DFT results

- CaHg2 (space group P6/mmm), (11-20) surface, 7.3 Å film: r2SCAN γ_surf 0.78 J/m²
- PbSe2 (space group Pa-3), (110) surface, 7.6 Å film: SevenNet-l3i5 (machine-learned potential) γ_surf 0.18 J/m²
- Ba2ZnAl (space group R3m), (11-20) surface, 8.9 Å film: HSE06 (remark: doubtful: it includes the strain energy of another functional's geometry) γ_surf 0.49 J/m²
- Ag₂NaCl₃ (space group I4/mmm), (100) surface plane, thickness t = 7.8 Å: AM05 (remark: doubtful: it includes the strain energy of another functional's geometry) γ_surf 0.32 J/m²
- CrMgO₃ (space group R3̄), (101̄1) surface plane, thickness t = 8.2 Å: MACE-MPA-0 (machine-learned potential) γ_surf 1.25 J/m²
- Al₄Cu (space group R3̄m), (112̄0) surface plane, thickness t = 11.2 Å: r2SCAN+D3(BJ) γ_surf 1.40 J/m²
- Mg2Sc2Ag3 (space group R-3m), (10-11) surface, 8.1 Å film: PBEsol γ_surf 1.19 J/m²
- Mo₅Ta (space group P3̄m1), (101̄0) surface plane, thickness t = 7.7 Å: PBEsol γ_surf 3.37 J/m²
- ReUB₄ (space group Cmmm), (010) surface plane, thickness t = 9.3 Å: r2SCAN γ_surf 2.78 J/m²
- CuScSrSeTe₂ (space group Cmcm), (110) surface plane, thickness t = 4.0 Å: r2SCAN+D3(BJ)-ATM+SOC γ_surf 0.70 J/m²
- Al₂CuCoRu₂ (space group P4/mmm), (110) surface plane, thickness t = 6.1 Å: r2SCAN (remark: doubtful: it includes the strain energy of another functional's geometry) γ_surf 2.18 J/m²
- Y₂MgCa (space group P4/mmm), (110) surface plane, thickness t = 7.9 Å: r2SCAN γ_surf 0.85 J/m²
- Al₂Zn₂Mg (space group I4/mmm), (100) surface plane, thickness t = 7.7 Å: r2SCAN γ_surf 1.09 J/m²
- TiTaMo2 (space group P4mm), (110) surface, 11.1 Å film: EAM (force field) γ_surf 1.92 J/m²
- RuTaSi (space group P2₁/m), (010) surface plane, thickness t = 7.4 Å: MACE-MPA-0 (machine-learned potential) γ_surf 2.70 J/m²
- ZnGeO3 (space group Pnma), (001) surface, 7.5 Å film: PBEsol γ_surf 1.26 J/m²